At the RPBE level, an As dangling bond (backed by one Al, one Ga and one In) near the interface of Al2O3 on As-terminated In0.5Ga0.5As(001) (1.1 Å into the In0.5Ga0.5As from interface 1, the upper As-terminated (001) face of In0.5Ga0.5As against Al2O3, total charge 0, reaction: As-H + H2O → As-OH + H2) (remark: one path at one site in one model; an end point may not be fully relaxed; may include a change elsewhere in the stack; not checked against measurements) shows an IS energy vs. isolated neutral passivated site + H2O(g) of 0.93 eV.
At the rev-vdW-DF2 level, Al(Me-amd)(CH3)2 on the Al/Ru-terminated RuAl(110) surface (Me-amd: N,N'-dimethylacetamidinate) (remark: some starts fell apart, so it may be short-lived) shows a longest C–N bond in the adsorbed species of 1.48 angstrom, a C–C bond distance in the adsorbate of 1.50 angstrom and an Al-N bond length of the adsorbed species of 2.06 angstrom.
According to PBEsol, interstitial O at the Σ5 (310)[001] symmetric tilt grain boundary in rock-salt TiN (one solute atom per 0.57 nm²) (remark: not checked against measurements) has a segregation energy at the most stable site, relative to an interstitial site in bulk TiN (negative = favourable) of -4.60 eV.
According to r2SCAN-D4//ωB97X-D3(BJ), the gas-phase abstraction Ir(MeCp)(chd) + F → Ir(cyclo[C(CH2)CHCHCHCH])(chd) + HF (chd: 1,3-cyclohexadiene) (remark: the same calculation in ωB97M-V missed its lab check on transition metals' reaction enthalpies) has a ΔH of reaction at 298 K of -193.2 kJ/mol.
According to DD-PBE0 on HSE06 geometries, a zirconium-on-aluminum substitution next to a lanthanum-on-aluminum substitution in alpha-Al2O3 (No. 167) (charge -1, spin 1, about C1 symmetry, nucleus: O with 3 Al at 1.82 to 2.02 Å and 1 La at 2.42 Å, 3.35 Å from the atom with the most spin) has an a_iso(¹⁷O) of -6.16 MHz, an A_dip(¹⁷O) (A∥ = A_iso + 2A_dip) of -1.54 MHz, an oxygen-17 quadrupole coupling constant (QCC) of 3.33 MHz and a Voronoi spin population of the atom of 0.045 electrons.
At the LAK on r2SCAN geometries level, a Ga atom (bonded to 5 O at 1.86 to 2.05 Å) in non-crystalline In-Ga oxide of metal composition In:Ga = 1:2 (pristine structure from quench run 6) (remark: such values missed their lab check; a learned potential made the glass) shows a ⁷¹Ga quadrupolar coupling constant C_Q of 22.3 MHz.
According to LAK on r2SCAN geometries, a Zn atom (bonded to 4 O at 1.92 to 2.21 Å) in non-crystalline Ga-Zn oxide of metal composition Ga:Zn = 1:2 (pristine structure from quench run 3) (remark: such values missed their lab check; a learned potential made the glass) has an electric quadrupole interaction constant C_Q(⁶⁷Zn) of 28.3 MHz.
At the rev-vdW-DF2 level, decomposition of Ti(C6H6)2* to Ti(C6H6)* + C6H6* on C54-structured TiSi2(111) with Si termination and a precoverage of 7.7 CH3/nm² (1.82 nm² of surface per periodic cell) (remark: the surface itself rearranges) shows a stretched Ti-C bond length in the TS geometry (bond breaking) of 3.06 angstrom, an absolute value of the transition-state imaginary frequency, frozen slab of 23 cm-1, a total net Bader charge of the adsorbed species in the TS geometry of 0.66 e and a ZPE difference between transition state and initial state of 0.03 eV.
According to PBEsol on rescaled r2SCAN geometries, the Ru-O pair (Ru on Co's site and interstitial O) in Co (Fm-3m) (108-site supercell, 2.03 Å apart, sharing 4 host neighbours, O beside 5 Co) (remark: not checked against measurements) has a binding energy (positive for attraction) of -0.111 eV.
According to r2SCAN, a freestanding (10-10) thin film (t = 2.99 nm) of trigonal Al3Pt2 (No. 164) (25 atomic layers, Al-terminated on both sides, T = 300 K, transport along [1-210]) (remark: not checked against measurements) has a conductance per unit width in the ballistic limit (Fermi energy shifted by -0.2 eV) of 18.1 G₀/nm, a conductance per unit width in the ballistic limit (Fermi energy shifted by -0.1 eV) of 16.9 G₀/nm, a conductance per unit width in the ballistic limit (Fermi energy shifted by +0.1 eV) of 15.6 G₀/nm and a conductance per unit width in the ballistic limit (Fermi energy shifted by +0.2 eV) of 15.2 G₀/nm.
At the HISS level, V_O near an interface of the Al-doped HfO2/SiO2/Si(001) stack (0.8 Å into the amorphous SiO2 from interface 2, the first interface of SiO2 with HfO2, total charge +1, reaction: among the atoms of Si-H-Si, a step that breaks Si-H, O-Si and Hf-O and forms Si-Si, O-Hf, O-Hf, O-H, O-Hf and O-Al) (remark: one path at one site in one model; an end point may not be fully relaxed; may include a change elsewhere in the stack; the products have a lower arrangement; the start differs between HSE06 and r2SCAN; not checked against measurements) shows a reaction energy (negative = exothermic) of 1.45 eV.
According to ωB97M-V/SMD//B3LYP-D4, the aqueous cleavage of the Sn-O bond of Sn(CH3)(OH)2-OSn(OH)2CH3 (a cluster model of a tin-oxo resist) by two HF (3 more waters included explicitly, 1 mol dm⁻³ etchant with its components already associated, metal first takes up the new ligand) (remark: this method missed its lab check; includes the metal's uptake of water; the metal may hold too few waters; forms with a further bridge, which can be much lower, were left out) has an electronic energy of the post-reaction complex with respect to the separated reactants of -138.3 kJ/mol.
According to r2SCAN + defect scattering theory, an aluminum monovacancy next to the nitrogen interstitial in trigonal Al3Cu2 (No. 164) (vacant Al 1a site) (remark: not checked against measurements; only metastable, as the same atoms are lower as a pair) has an isotropic average of the dilute-limit defect resistivity per at.% of 36.0 μΩ cm per at.%, an a-axis residual resistivity per atomic percent in the dilute limit of 32.2 μΩ cm per at.% and a dilute-limit defect resistivity per at.% for current along c of 43.4 μΩ cm per at.%.
According to r2SCAN+rVV10, tetragonal (P42/nmc) Hf0.5Zr0.5O2 with C on 3.12% of the anion sites and compensating vacancies on 3.12% of the O sites (stress-free, one quasi-random Hf16Zr16C2O60 cell) has an effective number of nearest neighbors of C of 4.0 and a mean interatomic distance from C to its bonded neighbors of 2.162 angstrom.
According to r2SCAN+rVV10//rev-vdW-DF2, SiHI2 adsorbed on Ni-terminated δ-Ni2Si(100) (axes b < a < c) precovered with 5.7 I per nm² (1.05 nm² cell) (remark: the same calculation in rev-vdW-DF2 missed its lab check on clean surfaces) has a ΔE_f (vs. HI(g), SiH4(g), H2(g)) of -2.62 eV.
According to RPBE//rev-vdW-DF2, N2O(ad) → NO(ad) + N(ad) on Cp/Ru(0001) (Cp precoverage 1.9 × 10¹⁴ cm⁻²) (1.59 nm² of surface per periodic cell) has an E_TS − E_IS, with the adsorbed reactant as initial state of 0.12 eV, a transition-state energy relative to the separately adsorbed products of 2.15 eV and a transition-state level on the energy profile, with the gas-phase reactant as zero of -0.21 eV.
At the rev-vdW-DF2 level, IrCl(CO)3(ads) → Ir(CO)3(ads) + Cl(ads) on Ir(111) at a Cl precoverage of 6.8 nm⁻² (1.03 nm² of surface per periodic cell) (remark: the barrier may be too high, as the path starts above the reactants' lowest state; the saddle has no imaginary mode on a rigid slab) shows a stretched Ir-Cl bond length in the TS geometry (bond breaking) of 3.47 angstrom, a total net Bader charge of the adsorbed species in the TS geometry of -0.20 e and a ZPE difference between transition state and initial state of 0.00 eV.
At the harmonic transition-state theory on r2SCAN+rVV10//rev-vdW-DF2 level, the reaction Si2H6* → 2 SiH3* on Ni/Si-terminated NiSi(111) precovered with 8.6 CO per nm² (1.16 nm² of surface per periodic cell) (remark: the same calculation in rev-vdW-DF2 missed its lab check on clean surfaces' barriers; the surface itself rearranges; the layer rearranges into a higher form than its reference, and a lower one may exist; the saddle has no imaginary mode on a rigid slab; DFT didn't follow the whole path) shows a log10 k_b (s⁻¹ per site, unit coverages) at 300 °C of -9.3.
According to RPBE on r2SCAN geometries, substitutional La on the Ni site in amorphous Ni55W45 (mean value over the sites sampled) (remark: not checked against measurements; a learned potential made the glass) has a formation energy of the substitutional atom, bulk La and Ni references of 2.82 eV.
At the HSE06 level, Hf on Ga's site next to Mg on Ga's site in β-Ga2O3 (C2/m) (charge +1, spin 1/2, on the Ga site with 6 O at a mean 2.00 Å and the Ga site with 6 O at a mean 2.00 Å, about C1 symmetry, nucleus: O with 2 Ga at 1.92 to 2.09 Å and 1 Mg at 2.12 Å, with the most spin) shows a l = 1 component of the spin population in the atom's PAW sphere of 0.694 electrons.
According to HSE06, Si on Se's site in Ge4SeS3 (P-1) (an ordered alloy) (remark: a further charge may be stable) has a minimum stable charge q_min of -2 e.
According to rev-vdW-DF2//r2SCAN+rVV10, the removal of one surface atom as RhBr3(g) on Br adsorbed on clean Rh(100), coverage 10.5 nm⁻² (simulation cell with a 1.15 nm² cross-section parallel to the surface) (remark: not checked against measurements; a rebuilt layer, which a real surface needn't reach; an upper bound; r2SCAN+rVV10's magnetism here may be an artefact) has a ΔE_removal at the most favorable site found, with any ligands drawn from the surface of 3.03 eV.
According to r2SCAN, an O atom (bonded to 1 Ga and 2 Zn; 3.40 Å from the defect) at an O vacancy (charge 0; the missing O was bonded to 2 Ga and 1 Zn; nearest metals Ga at 1.5 Å, Ga at 1.6 Å, Zn at 2.3 Å, Zn at 3.3 Å and Ga at 3.6 Å) in non-crystalline Ga-Zn oxide of metal composition Ga:Zn = 1:1 (remark: not checked against measurements; a learned potential made the glass; with the core hole its sign may differ) has an O 1s XPS binding energy shift (initial-state approximation) referenced to the mean of all O sites in the defect-free film of -0.41 eV and a defect-induced initial-state shift in the O 1s binding energy of the same atom of -0.01 eV.
At the r2SCAN+rVV10 level, one N atom on free-standing monolayer h-BN with a four-atom hole (one B and its three neighbours) (where it lands) (remark: bonds of the sheet break open) shows a distance d from the membrane midplane of 0.36 angstrom, a partial charge on N (Bader) of -1.60 e, a magnetic moment in the PAW sphere of N of 0.64 μB, a shortest distance between the guest N and the B atoms of the sheet of 1.41 angstrom, a maximum atomic displacement Δr_max within the membrane of 0.32 angstrom and a net magnetic moment of 1 μB.